- orthorhombic Cd1 Pb3 S4 in Imma, #74: r²SCAN (remark: doubtful) effective mass of electrons 0.28 m0